According to r2SCAN+rVV10, triclinic C₁₀H₁₀Cl₂HgN₆O₂ (P1̄) has a 2p orbital population per N atom (occupied states) of 3.6, an occupied N 2p band centre relative to the VBM of -4.72 eV, a 1s orbital population per H atom (occupied states) of 0.6, an occupied H 1s band centre relative to the VBM of -6.71 eV, a 3p orbital population per Cl atom (occupied states) of 5.6 and an occupied Cl 3p band centre relative to the VBM of -1.60 eV.
According to r2SCAN, tetragonal GaPO₄ (I4̄) has a 2p orbital population per O atom (occupied states) of 5.0 and an occupied O 2p band centre relative to the VBM of -2.27 eV.
According to r2SCAN, monoclinic HfZrTiNi₂Pd₂As₄ (Pm) has a 3d orbital population per Ni atom (occupied states) of 8.9, a nickel 3d band centre (filled states only, Fermi level at zero) of -2.38 eV, a 4d orbital population per Pd atom (occupied states) of 9.2, a palladium 4d band centre (filled states only, Fermi level at zero) of -3.78 eV, a 4s orbital population per As atom (occupied states) of 1.6 and an arsenic 4s band centre (filled states only, Fermi level at zero) of -12.16 eV.
According to r2SCAN, orthorhombic Pd₂PtCu (Cmcm) has a 4d orbital population per Pd atom (occupied states) of 9.3, a palladium 4d band centre (filled states only, Fermi level at zero) of -2.71 eV, a 5d orbital population per Pt atom (occupied states) of 9.0, a platinum 5d band centre (filled states only, Fermi level at zero) of -3.08 eV, a 3d orbital population per Cu atom (occupied states) of 9.8 and a copper 3d band centre (filled states only, Fermi level at zero) of -2.10 eV.
At the r2SCAN level, Cs3K2TcO6 (C2/m) shows a 2p orbital population per O atom (occupied states) of 5.0 and an occupied O 2p band centre relative to the VBM of -1.48 eV.
According to r2SCAN+U, monoclinic SrCuCoF₆ (C2) has a 3d orbital population per Cu atom (occupied states) of 9.1, an occupied Cu 3d band centre relative to the VBM of -2.02 eV, a 3d orbital population per Co atom (occupied states) of 7.1, an occupied Co 3d band centre relative to the VBM of -2.33 eV, a 2p orbital population per F atom (occupied states) of 5.7 and an occupied F 2p band centre relative to the VBM of -4.13 eV.
At the r2SCAN level, monoclinic Sr₂Sn(OH)₈ (P2₁/c) shows a 1s orbital population per H atom (occupied states) of 0.3 and an occupied H 1s band centre relative to the VBM of -4.85 eV.
At the r2SCAN level, monoclinic Rb₂SrP₂O₇ (C2/c) shows a 4p orbital population per Rb atom (occupied states) of 6.0, an occupied Rb 4p band centre relative to the VBM of -8.77 eV, a 3p orbital population per P atom (occupied states) of 1.1, an occupied P 3p band centre relative to the VBM of -4.67 eV, a 2p orbital population per O atom (occupied states) of 5.1 and an occupied O 2p band centre relative to the VBM of -2.31 eV.
At the r2SCAN level, tetragonal Sc₃Mg₂Cu (P4/mmm) shows a 3d orbital population per Sc atom (occupied states) of 2.0, a scandium 3d band centre (filled states only, Fermi level at zero) of -1.32 eV, a 3d orbital population per Cu atom (occupied states) of 9.7 and a copper 3d band centre (filled states only, Fermi level at zero) of -3.49 eV.
At the r2SCAN+rVV10 level, monoclinic C₄H₁₆I₄N₂O₂Sn (P2₁/c) shows a 2p orbital population per N atom (occupied states) of 3.5, an occupied N 2p band centre relative to the VBM of -9.37 eV, a 1s orbital population per H atom (occupied states) of 0.5, an occupied H 1s band centre relative to the VBM of -7.29 eV, a 5s orbital population per Sn atom (occupied states) of 1.9 and an occupied Sn 5s band centre relative to the VBM of -6.00 eV.
According to r2SCAN+rVV10, BaTe2 (Pnma) has a 5p orbital population per Ba atom (occupied states) of 6.0, an occupied Ba 5p band centre relative to the VBM of -13.06 eV, a 5s orbital population per Te atom (occupied states) of 1.9, an occupied Te 5s band centre relative to the VBM of -10.45 eV, a 5p orbital population per Te atom (occupied states) of 4.7 and an occupied Te 5p band centre relative to the VBM of -2.04 eV.
At the r2SCAN level, orthorhombic Ba₂TaO₃N (Cmcm) shows a 5p orbital population per Ba atom (occupied states) of 5.9, an occupied Ba 5p band centre relative to the VBM of -11.86 eV, a 5d orbital population per Ta atom (occupied states) of 2.5, an occupied Ta 5d band centre relative to the VBM of -3.82 eV, a 2p orbital population per O atom (occupied states) of 5.2 and an occupied O 2p band centre relative to the VBM of -2.84 eV.
At the r2SCAN+rVV10 level, monoclinic C₁₀H₁₀N₄O (Cc) shows a 2p orbital population per C atom (occupied states) of 2.7, an occupied C 2p band centre relative to the VBM of -5.08 eV, a 1s orbital population per H atom (occupied states) of 0.6, an occupied H 1s band centre relative to the VBM of -6.29 eV, a 2p orbital population per O atom (occupied states) of 4.4 and an occupied O 2p band centre relative to the VBM of -3.85 eV.
According to r2SCAN, monoclinic Ta₂CoIrGe₂ (Pm) has a 4s orbital population per Ge atom (occupied states) of 1.4, an occupied Ge 4s band centre relative to the VBM of -9.08 eV, a 4p orbital population per Ge atom (occupied states) of 3.1 and an occupied Ge 4p band centre relative to the VBM of -3.24 eV.
According to r2SCAN+U, NiP2TeO8 (P21/m) has a 3d orbital population per Ni atom (occupied states) of 8.1, an occupied Ni 3d band centre relative to the VBM of -2.48 eV, a 3p orbital population per P atom (occupied states) of 1.1, an occupied P 3p band centre relative to the VBM of -5.27 eV, a 5s orbital population per Te atom (occupied states) of 1.6 and an occupied Te 5s band centre relative to the VBM of -8.61 eV.
According to r2SCAN, monoclinic Mg₈Rh₂Zn (C2/m) has a 4d orbital population per Rh atom (occupied states) of 9.0, a rhodium 4d band centre (filled states only, Fermi level at zero) of -2.16 eV, a 3d orbital population per Zn atom (occupied states) of 10 and a zinc 3d band centre (filled states only, Fermi level at zero) of -7.38 eV.
At the r2SCAN+rVV10 level, rhombohedral HgCdCl₂ (R3̄m) shows a 5d orbital population per Hg atom (occupied states) of 10, an occupied Hg 5d band centre relative to the VBM of -4.68 eV, a 4d orbital population per Cd atom (occupied states) of 10, an occupied Cd 4d band centre relative to the VBM of -9.05 eV, a 3p orbital population per Cl atom (occupied states) of 5.6 and an occupied Cl 3p band centre relative to the VBM of -4.11 eV.
At the r2SCAN level, trigonal Mg₃Rh₂Pt (P3̄m1) shows a 4d orbital population per Rh atom (occupied states) of 8.9, a rhodium 4d band centre (filled states only, Fermi level at zero) of -1.78 eV, a 5d orbital population per Pt atom (occupied states) of 9.4 and a platinum 5d band centre (filled states only, Fermi level at zero) of -3.14 eV.
According to r2SCAN, cubic HfTiMoNi (F4̄3m) has a 3d orbital population per Ni atom (occupied states) of 8.8 and a nickel 3d band centre (filled states only, Fermi level at zero) of -2.30 eV.
According to r2SCAN, vaterite-type YBO3 (C2/c) has a 4d orbital population per Y atom (occupied states) of 1.1, an occupied Y 4d band centre relative to the VBM of -2.57 eV, a 2p orbital population per B atom (occupied states) of 1.0, an occupied B 2p band centre relative to the VBM of -5.01 eV, a 2p orbital population per O atom (occupied states) of 4.9 and an occupied O 2p band centre relative to the VBM of -2.39 eV.
At the r2SCAN level, BaMg4Ga2 (Cmmm) shows a 5p orbital population per Ba atom (occupied states) of 6.0, a barium 5p band centre (filled states only, Fermi level at zero) of -13.51 eV, a 4s orbital population per Ga atom (occupied states) of 1.5, a gallium 4s band centre (filled states only, Fermi level at zero) of -6.03 eV, a 4p orbital population per Ga atom (occupied states) of 3.3 and a gallium 4p band centre (filled states only, Fermi level at zero) of -1.77 eV.
According to r2SCAN+rVV10, Cs2RbAu3Sb2 (R-3m) has a 5s orbital population per Sb atom (occupied states) of 1.7, an occupied Sb 5s band centre relative to the VBM of -8.56 eV, a 5p orbital population per Sb atom (occupied states) of 4.2 and an occupied Sb 5p band centre relative to the VBM of -1.65 eV.
At the r2SCAN level, monoclinic Sc₄CSe₂S (P2/m) shows a 3p orbital population per S atom (occupied states) of 4.7 and a sulfur 3p band centre (filled states only, Fermi level at zero) of -5.52 eV.
According to r2SCAN+rVV10, orthorhombic LaSbSe (Imm2) has a 5d orbital population per La atom (occupied states) of 1.9, a 4f orbital population per La atom (occupied states) of 0.2, a lanthanum 4f band centre (filled states only, Fermi level at zero) of -1.84 eV, a 5s orbital population per Sb atom (occupied states) of 1.6, an antimony 5s band centre (filled states only, Fermi level at zero) of -9.08 eV and a 5p orbital population per Sb atom (occupied states) of 3.3.